Task: estimate the BEEF-vdW on rev-vdW-DF2 geometries result for an ordered monolayer of the carboxylic acid C7HF5O2 (R-COOH → RCOO* + ½ H2, R = pentafluorophenyl) on bare Ni(111) (2.75 molecules per nm², 1 per cell) (remark: not checked against measurements; uncertain by about 0.2 μB).
Answer: adsorbate-induced shift in the spin moment of the FM slab 0.1 μB per molecule

Q: What does r2SCAN with HSE06 band edges give for the point defect Er_Y in YAl3N4 [Cm, #8] (an ordered alloy, with chemical potentials relative to the elements of 0 eV for Er and 0 eV for Y) (remark: the guest's 4f shell is frozen; not checked against measurements)?
A: The defect formation energy of the +2 charge state for E_F at the valence band edge is 0.06 eV, the defect formation energy of the 0 charge state for E_F at the valence band edge is -0.20 eV and the formation energy (E_F = E_g/2) is -0.20 eV.

Q: What does r2SCAN+rVV10 give for the reaction Si-Si + NH3 → Si-NH2 + H-Si of one molecule with one Si-Si bond in Si40O70 model of amorphous SiOₓ with x = 1.75 (at the bond with the lowest transition state found) (remark: barely checked against measurements; the glass is a bond-switching model; probably about 0.2 eV too low, to judge by coupled cluster on molecules)?
A: The ΔE‡ relative to the molecule's lowest minimum beside the bond is 2.01 eV.

Task: estimate the DFT (r2SCAN) result for tin impurity atoms dissolved in TaN [P-62m, #189] (rich limits set by the pure elements or spontaneous vacancies, ignoring other compounds) (remark: this method missed its lab check; may not be converged with the cell's size; this route is in doubt).
Answer: equilibrium activation energy for diffusion by the Ta vacancy mechanism, relative to its most stable site (Ta-rich limit) 7.64 eV and equilibrium E_a for Ta-vacancy-assisted diffusion from the ground-state site, N-rich 4.94 eV

Task: estimate the binary-encounter-Bethe (BEB) theory on G0W0 levels//ωB97X-D3(BJ) result for gaseous SiMe(OEt)3 (name: triethoxy(methyl)silane) (remark: not checked against measurements).
Answer: electron-impact TICS at 100 eV 28.2 Å², electron-impact TICS at 200 eV 22.8 Å², electron-impact TICS at 500 eV 13.5 Å² and electron-impact TICS at 1000 eV 8.21 Å²

Task: estimate the r2SCAN with semicore states result for an O atom (bonded to 2 Ga and 1 Zn at 1.82 to 2.08 Å) in amorphous 1:4:1 indium-gallium-zinc oxide (defect-free, quenched sample 7) (remark: such values missed their lab check; a learned potential made the glass).
Answer: ¹⁷O quadrupolar coupling constant C_Q 4.70 MHz

Task: estimate the DFT (r2SCAN) result for a Ga atom (bonded to 4 O; 3.17 Å from the defect) at an O vacancy holding one H (charge -1; as H on metal; the missing O was bonded to 3 Ga; nearest metals Ga at 1.9 Å, Ga at 2.0 Å, Ga at 2.5 Å, Ga at 2.9 Å and Zn at 3.0 Å) in amorphous gallium-zinc oxide (5:1 Ga:Zn) (remark: such values missed their lab check; a learned potential made the glass; metals trap two of the electrons; includes a lasting rearrangement of the glass; the sign means little, as η is near 1).
Answer: ⁷¹Ga quadrupolar coupling constant C_Q 11.0 MHz and electric-field-gradient (EFG) asymmetry η 0.94

Task: estimate the r2SCAN ΔSCF on r2SCAN+rVV10 geometries result for a surface Cu atom (bonded to 9 Cu, and to Al of the adsorbate; level with the adsorbate-free surface's top heavy atom) beside intact adsorbed AlH3(NEtMe2) on pristine Cu(111) (coverage 1.14 per nm²) (remark: its lab check passed, but had no case like this; at best metastable, as a reacted form is lower).
Answer: E_B(Cu 2p3/2) (E_F = 0, calibrated to one experimental line) 932.71 eV, XPS chemical shift of Cu 2p3/2 from the substrate component -0.10 eV, Cu 2p3/2 initial-state shift vs. the substrate line -0.21 eV and final-state contribution to the Cu 2p3/2 core-level shift relative to the substrate peak 0.11 eV

Task: estimate the hybrid DFT (HSE06) result for Pb on Zn's site in MgZnSe2 [P-4m2] (an ordered alloy).
Answer: spectral width of the emission at room temperature (e⁻ capture, initial q = +1) 0.34 eV

Task: estimate the RPBE//rev-vdW-DF2 result for CH2CH2I(ads) on Ir(111) (1.9 CH3C5H4/nm² preadsorbed) (1.61 nm² cell) (remark: the same calculation in rev-vdW-DF2 missed its lab check on clean surfaces; the clean surface's cell may differ in width).
Answer: ΔE_ads relative to the clean surface (positive = weaker adsorption) 0.60 eV

Q: What does ωB97X-D3(BJ) give for the gas-phase oxygen transfer Ir(hfac)(CO) + N2O → IrO(hfac)(CO) + N2 (hfac: hexafluoroacetylacetonate)?
A: The Hirshfeld charge of Ir in the first reactant is 0.16 e, the N–O bond length (reacting bond, second reactant) is 1.18 Å, the N-O Mayer BO (reacting bond, reactant 2) is 1.74 and the Hirshfeld atomic charge of N at the reaction center in reactant 2 is 0.22 e.

Task: estimate the harmonic transition-state theory on r2SCAN+rVV10//rev-vdW-DF2 result for the reaction Ru(cymene)(tmm)* → Ru(cyclo[C(CH(CH3)2)CHCHC(CH2)CHCH])(tmm)* + H* on Ru(0001) precovered with 1.9 tmm per nm² (1.59 nm² cell, cymene: p-cymene, tmm: trimethylenemethane) (remark: the same calculation in rev-vdW-DF2 missed its lab check on clean surfaces' barriers; the barrier may be too high, as the path starts above the reactants' lowest state; may be too fast, as any rise to the separated fragments isn't counted).
Answer: log10(k_f/s⁻¹) at 200 °C 9.1, log10(k_f/s⁻¹) at 300 °C 9.6 and log10(k_f/s⁻¹) at 400 °C 9.9

Q: What does r2SCAN ΔSCF on r2SCAN+rVV10 geometries give for an O atom (bonded to Mo) of intact adsorbed MoO2Cl2 on bare diamond(100), with symmetric dimers (2×1) (coverage 0.99 per nm²) (remark: not checked against measurements; partly dissociated, with a bond stretched by over 18%)?
A: The initial-state component of the O 1s binding energy shift with respect to O bound to Mo in gaseous MoO2Cl2 is 0.23 eV.

Q: What does r2SCAN+rVV10 give for one NH3 molecule in glassy GeO2 (at one cell's lowest site, centred 2.45 Å from the nearest atom of the undisturbed glass, closest contact H to O 1.96 Å) (remark: not checked against measurements; a learned potential made the glass)?
A: The insertion energy (from the gas phase, negative when bound) is -1.36 eV and the zero-point vibrational energy (ZPVE) correction to the solution energy is 0.16 eV.

Task: estimate the r2SCAN+rVV10 result for a Pca2_1 HfO2 (011) slab in vacuum (8 cation layers) (polar axis c, 1×2 cell, with 1 × (OH⁻ added on the positive face and H⁺ added on the negative face) per 74 Å² cell) (remark: not checked against measurements).
Answer: polar displacement in the middle of the film as a fraction of the bulk value, along the bulk displacement direction 60 % and magnitude of the cation off-centring relative to the anions, parallel to the surface, at the centre of the film 0.110 Å

Task: estimate the DFT (r2SCAN) result for an O atom (bonded to 1 In and 3 Zn; 3.19 Å from the defect) at interstitial H (charge +1; as a hydroxyl; nearest metals Zn at 2.3 Å, Zn at 2.4 Å, Zn at 2.6 Å, Zn at 2.7 Å and Zn at 2.8 Å) in amorphous In-Zn oxide (In:Zn = 1:5) (remark: such values missed their lab check; a learned potential made the glass; includes a lasting rearrangement of the glass).
Answer: ¹⁷O quadrupolar coupling constant C_Q -0.82 MHz and electric-field-gradient (EFG) asymmetry η 0.56

Q: What does PBEsol on HSE06 geometries give for the (Ge_Y + Ge_Y) complex in cubic Y2O3 (charge +1, spin 1/2, on the Y site with 6 O at a mean 2.28 Å and the Y site with 6 O at a mean 2.28 Å, about C1 symmetry, nucleus: O with 1 Ge at 1.89 Å and 3 Y at 2.37 to 2.47 Å, 1.89 Å from the atom with the most spin) (remark: this charge is never the stable one)?
A: The ¹⁷O Fermi contact term is -59.1 MHz, the ¹⁷O dipolar hyperfine coupling T (A∥ = a_iso + 2T) is -15.5 MHz, the e²qQ/h for ¹⁷O is -4.73 MHz and the Voronoi atomic spin population ρ is 0.105 electrons.

Q: What does optB86b-vdW on r2SCAN geometries give for vacancy-mediated Mo diffusion in HfC [Fm-3m, #225] (on Hf's site, paired with a vacancy of Hf) (remark: the same calculation in r2SCAN missed its lab check; a lower path may be missing)?
A: The diffusion activation energy at constant vacancy concentration is 4.98 eV.

Q: What does HSE06 ΔSCF on r2SCAN geometries give for the point defect Rh_Ti in rutile TiO2 (charge -1, atom: Ti with 6 O at 1.89 to 2.01 Å, 2.9 Å from the defect) (remark: such values missed their lab check, which had only other elements)?
A: The Ti 2p core-level shift relative to the perfect crystal is -0.25 eV.

Q: What does rev-vdW-DF2 give for an antiparallel bilayer of H-WTe2 on GaS in AbbA BaB stacking (sites lettered from the bottom, anions in capitals, strained to a common lattice) (remark: not checked against measurements; sensitive to the choice of valence shells)?
A: The interlayer spacing d (between the facing atomic planes) is 3.312 Å.

Q: What does DFT (r2SCAN) give for the (C_Al + Ge_Al) complex in corundum (Al2O3) (in its lowest form at each charge) (remark: not checked against measurements)?
A: The relaxation volume at charge +1, Fermi level at the top of the valence band is 0.5 Å3 and the Ω_rel for q = +1 with E_F at the conduction-band minimum is 8.4 Å3.

Q: What does r2SCAN+rVV10//rev-vdW-DF2 give for adsorbed SiH3SiH2 on Me-amd-precovered (1.9 nm⁻²) Ni/Si-terminated NiSi(111) (1.54 nm² cell, Me-amd: N,N'-dimethylacetamidinate) (remark: the same calculation in rev-vdW-DF2 missed its lab check on clean surfaces; the layer rearranges into a higher form than its reference, and a lower one may exist; the search may have missed a lower arrangement of the layer)?
A: The formation energy with SiH4(g) and H2(g) as reference states is -0.86 eV.

Q: What does LAK with a full core hole on r2SCAN geometries give for an O atom (neighbours Zn at 1.95 Å (which has 4 O), In at 2.07 Å (5 O), In at 2.13 Å (5 O); 3.56 Å from the defect) at an O vacancy (charge 0; the missing O was bonded to 1 In and 3 Zn; nearest metals In at 1.5 Å, Zn at 1.9 Å, Zn at 2.2 Å, Zn at 2.9 Å and Zn at 3.3 Å) in amorphous In-Zn oxide (In:Zn = 1:1) (1 eV broadening, energy scale calibrated to ZnO's measured peak) (remark: such values missed their lab check; a learned potential made the glass)?
A: The E_onset (O K-edge, σ = 0.25 Mb) is 531.00 eV, the O K-edge XAS centroid (528–548 eV) is 538.44 eV, the O K-edge XAS peak position (1st of 3 peaks) is 533.0 eV, the O K-edge NEXAFS peak energy (2nd peak out of 3) is 536.8 eV and the energy position of peak 3 of 3 in the O K-edge absorption spectrum is 546.7 eV.

Task: estimate the RPBE//r2SCAN+rVV10 result for the reaction CoCp(CO)2 → Co(C5H5)(CO)* + CO (neutral ligand's displacement) on β-Si3N4 (0001) surface with NH2 and NH densities of 6.0 and 6.0 nm⁻², respectively (1.50 nm² cell) (remark: not checked against measurements; a spin crossing wasn't calculated; its electronic state is in doubt).
Answer: surface reaction barrier from the adsorbed reactant, E_act 1.77 eV, transition-state energy relative to the separated reactants 2.01 eV and energy barrier of the reverse surface reaction, from adsorbed products 0.15 eV